First-principles data

crystal & space group & case & functional & remark & result \\
\hline
Ge3C & R3m, no. 160 & - & PBE & - & near-Fermi-level density of states (DOS, window half-width ≈ 0.4 eV) 0.157 states/eV per atom \\
HfZr3Ti2N6 & Amm2, no. 38 & point defect O_N (site 5 of 6), dopant: O, 16.7% & r2SCAN & - & near-Fermi-level density of states (DOS, window half-width ≈ 0.4 eV) 0.366 states/eV per atom \\
δ-HfN & - & point defect C_N, 1 out of 16 & r2SCAN & - & near-Fermi-level density of states (DOS, window half-width ≈ 0.4 eV) 0.285 states/eV per atom \\
SrCu4As2 & R-3m, no. 166 & point defect K_Sr, 1 out of 4 & r2SCAN & - & near-Fermi-level density of states (DOS, window half-width ≈ 0.4 eV) 0.202 states/eV per atom \\
Ca3AuN & Pm-3m & C substituting for N, 25% C & LDA & - & near-Fermi-level density of states (DOS, window half-width ≈ 0.4 eV) 0.554 states/eV per atom \\
HfWO4 & P4/mmm, no. 123 & point defect La_Hf, 1 out of 4 & PBEsol & - & near-Fermi-level density of states (DOS, window half-width ≈ 0.4 eV) 0.514 states/eV per atom \\
TiNbCo4 & F-43m, no. 216 & point defect Co_Ti^0, periodic cell with 24 atoms & PBEsol & - & near-Fermi-level density of states (DOS, window half-width ≈ 0.4 eV) 1.430 states/eV per atom \\
beta-Ti3Au & - & point defect Hf_Ti, dopant: Hf, 16.7% & PBEsol & - & near-Fermi-level density of states (DOS, window half-width ≈ 0.4 eV) 1.068 states/eV per atom \\
NbCo6Ge6 & P6/mmm & - & PBE & - & near-Fermi-level density of states (DOS, window half-width ≈ 0.4 eV) 0.720 states/eV per atom \\
ordered Sn0.25Ge0.75 & P3m1, no. 156 & - & PBE & doubtful & near-Fermi-level density of states (DOS, window half-width ≈ 0.4 eV) 0.141 states/eV per atom \\
PtPdCd2 & C2/m & neutral Cd-on-Pd antisite, 36-atom cell & PBE & - & near-Fermi-level density of states (DOS, window half-width ≈ 0.4 eV) 0.424 states/eV per atom \\
ordered Ta0.5Nb0.5P & Imm2, no. 44 & - & r2SCAN & - & near-Fermi-level density of states (DOS, window half-width ≈ 0.4 eV) 0.211 states/eV per atom \\
HfZr3C4 & Pm-3m & neutral C vacancy (next to 2 Hf and 4 Zr), 32-atom cell & r2SCAN & - & near-Fermi-level density of states (DOS, window half-width ≈ 0.4 eV) 0.188 states/eV per atom \\
ordered VS1.5Se0.5 & P3m1, no. 156 & point defect Te_S (site 3 of 3), 1 out of 12 & r2SCAN+rVV10 & - & near-Fermi-level density of states (DOS, window half-width ≈ 0.4 eV) 0.214 states/eV per atom; spin polarization near the Fermi level -24.16 %; total spin moment ms of the cell 7.569 Bohr magnetons; largest local magnetic moment (spin contribution) 1.043 Bohr magnetons \\
TiTaAlC & P-3m1, no. 164 & point defect V_Ta^0, periodic cell with 32 atoms & PBE & - & near-Fermi-level density of states (DOS, window half-width ≈ 0.4 eV) 0.376 states/eV per atom \\
ScZr2CN2 & P3m1 & neutral Zr vacancy (next to 3 C and 3 N), 24-atom cell & PBEsol & - & near-Fermi-level density of states (DOS, window half-width ≈ 0.4 eV) 0.248 states/eV per atom \\
YB2C2 & P4/mbm, no. 127 & - & rev-vdW-DF2 & - & near-Fermi-level density of states (DOS, window half-width ≈ 0.4 eV) 0.171 states/eV per atom \\
B2 LuIr & Pm-3m & Sc substituting for Lu, 25% Sc & LAK & doubtful & near-Fermi-level density of states (DOS, window half-width ≈ 0.4 eV) 0.367 states/eV per atom \\
NbWSe3Te & P3m1, no. 156 & point defect P_Se (site 2 of 3), 1 out of 12 & r2SCAN+D3(BJ) & doubtful: the average over energy may be far from the value at the Fermi level itself, and can even change the other way & near-Fermi-level density of states (DOS, window half-width ≈ 0.4 eV) 0.373 states/eV per atom \\
AlNbCSi & R3m & neutral Al-on-Si antisite, 28-atom cell & LDA & - & near-Fermi-level density of states (DOS, window half-width ≈ 0.4 eV) 0.288 states/eV per atom \\
PtNiSi2 & P4mm, no. 99 & point defect Au_Pt, dopant: Au, 25% & r2SCAN+rVV10 & - & near-Fermi-level density of states (DOS, window half-width ≈ 0.4 eV) 0.310 states/eV per atom \\
MoTe2 & - & point defect Bi_Mo in a sheet, dopant: Bi, 25% & PBE & - & near-Fermi-level density of states (DOS, window half-width ≈ 0.4 eV) 0.431 states/eV per atom \\
TaWS2Se2 & P-6m2, no. 187 & - & LDA & doubtful & near-Fermi-level density of states (DOS, window half-width ≈ 0.4 eV) 0.379 states/eV per atom \\
Si3C & P3m1, no. 156 & point defect V_Si^0 (site 1 of 9), periodic cell with 36 atoms & r2SCAN+rVV10 & - & near-Fermi-level density of states (DOS, window half-width ≈ 0.4 eV) 0.142 states/eV per atom \\
Fe5B2Si & I4/mcm, no. 140 & point defect Mn_Fe (4-fold site), dopant: Mn, 10% & PBEsol & - & near-Fermi-level density of states (DOS, window half-width ≈ 0.4 eV) 0.939 states/eV per atom; spin polarization near the Fermi level -27.53 %; total spin moment ms of the cell 13.83 Bohr magnetons; largest local magnetic moment (spin contribution) 1.745 Bohr magnetons \\
Pt3TeSe5 & P3m1, no. 156 & point defect Cl_Se (site 4 of 5), dopant: Cl, 5% & r2SCAN+D3(BJ) & - & near-Fermi-level density of states (DOS, window half-width ≈ 0.4 eV) 0.289 states/eV per atom \\
Hf2CS & R-3m, no. 166 & - & r2SCAN+rVV10 & doubtful & near-Fermi-level density of states (DOS, window half-width ≈ 0.4 eV) 0.264 states/eV per atom \\
Ta2VB6 & R-3m, no. 166 & - & r2SCAN & - & near-Fermi-level density of states (DOS, window half-width ≈ 0.4 eV) 0.382 states/eV per atom \\
VNbS4 & P-6m2 & Ru substituting for Nb, 1 in 4 & r2SCAN & - & near-Fermi-level density of states (DOS, window half-width ≈ 0.4 eV) 0.201 states/eV per atom; spin polarization near the Fermi level -4.84 %; total spin moment ms of the cell 4.584 Bohr magnetons; largest local magnetic moment (spin contribution) 1.002 Bohr magnetons \\
ordered Si0.5Sn0.5 & R3m, no. 160 & point defect Ga_Si (site 5 of 5), dopant: Ga, 20% & revTPSS & - & near-Fermi-level density of states (DOS, window half-width ≈ 0.4 eV) 0.246 states/eV per atom \\
NbMoS4 & P-6m2, no. 187 & point defect Ti_Nb, 1 out of 4 & PBE+D3(BJ) & - & near-Fermi-level density of states (DOS, window half-width ≈ 0.4 eV) 0.352 states/eV per atom; spin polarization near the Fermi level 2.18 %; total spin moment ms of the cell 0.634 Bohr magnetons; largest local magnetic moment (spin contribution) 0.152 Bohr magnetons \\
Si3CGe2 & Cm, no. 8 & point defect V_C^0, periodic cell with 30 atoms & PBE & - & near-Fermi-level density of states (DOS, window half-width ≈ 0.4 eV) 0.166 states/eV per atom \\